compound  symmetry  case  functional  net μ_spin per cell [μ_B]  maximum atom-resolved spin moment [μ_B]
rhombohedral CoBaSe2O8  #148  neutral vacancy on the oxygen sublattice (4-fold site), 36-atom host supercell  DFT-r2SCAN  9  2.652